- monoclinic ordered Hf0.5Ti0.5S2 (space group P2_1/m): MACE-MPA-0 (machine-learned potential) min. optical phonon freq. at Γ (imag. as negative) 54.57 cm⁻¹
- tetragonal titanium dioxide (TiO2) (space group P4_2/mnm), lattice parameters set to GeO2 values: DFT-PBE min. optical phonon freq. at Γ (imag. as negative) 15.24 cm⁻¹, ε∞ (isotropic average) 7.799, orientationally averaged refractive index in the long-wavelength limit 2.793 [lab value: unstrained TiO2 (rutile, P42/mnm): electronic permittivity 7.3 (square of refractive index), refractive index 2.903 (at 589 nm, higher of two principal indices)]
- trigonal AuSbSn2Te5 (space group P3m1): SevenNet-l3i5 (machine-learned potential) min. optical phonon freq. at Γ (imag. as negative) -28.79 cm⁻¹
- trigonal lanthanum lutetium oxide (LaLuO3) (space group P3m1), ε_[11-20] = +0.75%, uniaxial: DFT-PBEsol min. optical phonon freq. at Γ (imag. as negative) 99.84 cm⁻¹
- tetragonal NiPt2Ru (space group P4/mmm): DFT-PBE min. optical phonon freq. at Γ (imag. as negative) 108.5 cm⁻¹
- trigonal AlB5N5P (space group P3m1): MACE-MPA-0 (machine-learned potential) min. optical phonon freq. at Γ (imag. as negative) 136.9 cm⁻¹
- B2NP (space group R3m), +0.75% biaxial strain in the (0001) plane: GFN1-xTB (tight binding) min. optical phonon freq. at Γ (imag. as negative) 281.2 cm⁻¹
- hexagonal Fe6Si6Ti (space group P6/mmm): PET-OMat-S (machine-learned potential) min. optical phonon freq. at Γ (imag. as negative) 141.0 cm⁻¹
- tetragonal AgCoZn2 (space group P4/mmm), (001) plane strained biaxially by +1%, remaining dimensions unchanged: PET-MAD-S 1.6 (machine-learned potential) min. optical phonon freq. at Γ (imag. as negative) 87.93 cm⁻¹
- orthorhombic CGe3Pb4 (space group Amm2): PET-OMat-S (machine-learned potential) min. optical phonon freq. at Γ (imag. as negative) 20.60 cm⁻¹
- tetragonal PbTe2Zn (space group P-4m2): PET-OMat-S (machine-learned potential) min. optical phonon freq. at Γ (imag. as negative) 33.79 cm⁻¹
- Sr3Zr3In2N2 (space group P-4m2): PET-OMat-S (machine-learned potential) min. optical phonon freq. at Γ (imag. as negative) -157.9 cm⁻¹
- rhombohedral InSr2TlZn4 (space group R-3m): PBE+D3 min. optical phonon freq. at Γ (imag. as negative) 47.46 cm⁻¹
- rhombohedral NaNdS2 (space group R-3m), (0001) in-plane biaxial strain of +0.5%: DFT-PBE min. optical phonon freq. at Γ (imag. as negative) 107.7 cm⁻¹
- BiSb (space group R3m): DFT-PBEsol min. optical phonon freq. at Γ (imag. as negative) 89.28 cm⁻¹
- anti-Ruddlesden-Popper Ca4OSb2 (space group I4/mmm), lattice parameters set to Ca4Bi2O values: PET-OMAD-S (machine-learned potential) min. optical phonon freq. at Γ (imag. as negative) 25.09 cm⁻¹
- monoclinic Cd3Pt3Sn2 (space group Pm): PET-OMAD-S (machine-learned potential) min. optical phonon freq. at Γ (imag. as negative) 53.38 cm⁻¹
- high cristobalite (silica): DFT-PBEsol min. optical phonon freq. at Γ (imag. as negative) -85.31 cm⁻¹
- MoSSe, 2D sheet, +2% in-plane biaxial strain: DFT-PBE min. optical phonon freq. at Γ (imag. as negative) 196.5 cm⁻¹
- hexagonal boron arsenide (BAs) (space group P6_3/mmc), ε_[11-20] = +1.5%, uniaxial: GFN1-xTB (tight binding) min. optical phonon freq. at Γ (imag. as negative) -196.8 cm⁻¹
- rhombohedral Ni3Ru (space group R-3m): PET-OMat-S (machine-learned potential) min. optical phonon freq. at Γ (imag. as negative) 100.1 cm⁻¹
- rhombohedral PbS3Sr (space group R3m): PET-MAD-S 1.6 (machine-learned potential) min. optical phonon freq. at Γ (imag. as negative) -384.1 cm⁻¹
- cubic strontium fluoride, (001) in-plane biaxial strain of -2.25%: DFT-PBEsol min. optical phonon freq. at Γ (imag. as negative) 230.7 cm⁻¹, ε∞ (isotropic average) 2.303, orientationally averaged refractive index in the long-wavelength limit 1.518, refractive index difference ne − no 0.015 [lab value: unstrained SrF2 (Fm-3m): refractive index 1.429 (at 2000 nm); unstrained SrF2 (fluorite, Fm-3m): electronic permittivity 2.07 (80 K)]
- zirconium ditelluride (ZrTe2), 2D sheet, +3% in-plane biaxial strain: DFT (LDA) min. optical phonon freq. at Γ (imag. as negative) 101.0 cm⁻¹
- tetragonal TaTi (space group P4/mmm): MACE-MPA-0 (machine-learned potential) min. optical phonon freq. at Γ (imag. as negative) 70.20 cm⁻¹
- A7 antimony, ε_[11-20] = +1%, uniaxial: DFT-PBEsol min. optical phonon freq. at Γ (imag. as negative) 83.55 cm⁻¹
- cubic C4HfTa3 (space group Pm-3m): DFT-r2SCAN min. optical phonon freq. at Γ (imag. as negative) 150.5 cm⁻¹
- cubic CoNiSi (space group F-43m): DFT-PBE min. optical phonon freq. at Γ (imag. as negative) 227.0 cm⁻¹
- rhombohedral ordered Sn0.5Si0.5O2 (space group R-3m): rigid-ion Morse (force field) min. optical phonon freq. at Γ (imag. as negative) -218.9 cm⁻¹
- ScAlO3 perovskite (space group Pnma), -2.4% biaxial strain in the (001) plane: DFT-PBE min. optical phonon freq. at Γ (imag. as negative) 144.6 cm⁻¹, ε∞ (isotropic average) 4.442, orientationally averaged refractive index in the long-wavelength limit 2.108
- rhombohedral HgMgSeTe (space group R3m): MACE-MPA-0 (machine-learned potential) min. optical phonon freq. at Γ (imag. as negative) 38.48 cm⁻¹
- monoclinic AlAs5Ga7P3 (space group Pm): PET-OMAD-S (machine-learned potential) min. optical phonon freq. at Γ (imag. as negative) 48.79 cm⁻¹